Calculations on Sc2GaBi3 [P-6m2] with GGA-PBE yield a density of electronic states g(E) within roughly 0.2 eV on either side of the Fermi level of 0.679 states/eV per atom.

With PW91, we obtain for tetragonal Ba2HfReO6 [P4/mmm, #123] a density of electronic states g(E) within roughly 0.2 eV on either side of the Fermi level of 0.263 states/eV per atom.

Calculations on fluorite-type NiSi2 with revPBE yield a density of electronic states g(E) within roughly 0.2 eV on either side of the Fermi level of 0.306 states/eV per atom and a mean magnitude of the group velocity on the Fermi surface of 7.056 10⁵ m/s.

With GGA-PBE, we obtain for rhombohedral Hf3N2 [R3m, #160] (+1.5% isotropic strain within the (0001) plane) a density of electronic states g(E) within roughly 0.2 eV on either side of the Fermi level of 0.627 states/eV per atom, a strain energy E_s of 6.966 meV/atom and an avg. in-plane stress (+ = tension) of 5.163 GPa.

With GGA-PBE, we obtain for Nb6PtAu [Pm-3] a density of electronic states g(E) within roughly 0.2 eV on either side of the Fermi level of 1.225 states/eV per atom.

Calculations on NbP [Pnma] with r2SCAN meta-GGA yield a density of electronic states g(E) within roughly 0.2 eV on either side of the Fermi level of 0.357 states/eV per atom.

With GGA-PBE, we obtain for rhombohedral Hg2PF [R3m, #160] (P = 4.5 GPa) a density of electronic states g(E) within roughly 0.2 eV on either side of the Fermi level of 0.174 states/eV per atom.

Calculations on D022 TaAl3 [I4/mmm] with LDA (VWN) yield a density of electronic states g(E) within roughly 0.2 eV on either side of the Fermi level of 0.156 states/eV per atom and a mean magnitude of the group velocity on the Fermi surface of 3.456 10⁵ m/s.

With GGA-PBE, we obtain for tetragonal TiVZn6 [P4/mmm, #123] (+1.5% [110] uniaxial strain) a density of electronic states g(E) within roughly 0.2 eV on either side of the Fermi level of 0.662 states/eV per atom, a strain energy E_s of 1.343 meV/atom and a longitudinal stress in uniaxial tension (+) or compression (−) of 1.899 GPa.

With DFT-LDA, we obtain for hexagonal NbWSe2Te2 [P-6m2, #187] a density of electronic states g(E) within roughly 0.2 eV on either side of the Fermi level of 0.527 states/eV per atom.

Calculations on tetragonal KCuNbN2 [P-4m2, #115] (+1.6% isotropic strain within the (100) plane) with GGA-PBEsol yield a density of electronic states g(E) within roughly 0.2 eV on either side of the Fermi level of 0.535 states/eV per atom, a strain energy E_s of 2.575 meV/atom and an avg. in-plane stress (+ = tension) of 1.601 GPa.

Calculations on tetragonal Na2MnCoAs2 [P-4m2, #115] (-1.6% isotropic strain within the (110) plane) with WC (remark: doubtful) yield a density of electronic states g(E) within roughly 0.2 eV on either side of the Fermi level of 0.629 states/eV per atom, a DOS spin polarization near E_F of 6.05 % and a highest spin moment of any atom of 2.588 Bohr magnetons.

Calculations on orthorhombic WIn2B2 [Imm2, #44] with GGA-PBE yield a density of electronic states g(E) within roughly 0.2 eV on either side of the Fermi level of 0.327 states/eV per atom.

Calculations on an ultrathin sheet of LiTa2S4 with PBE+SOC yield a density of electronic states g(E) within roughly 0.2 eV on either side of the Fermi level of 0.358 states/eV per atom.

With GGA-PBEsol, we obtain for Hg5STe4 [R3m] (remark: doubtful) a density of electronic states g(E) within roughly 0.2 eV on either side of the Fermi level of 0.053 states/eV per atom.

Calculations on rhombohedral Sn2Pb3CGe4 [R3m, #160] with r2SCAN meta-GGA yield a density of electronic states g(E) within roughly 0.2 eV on either side of the Fermi level of 0.159 states/eV per atom.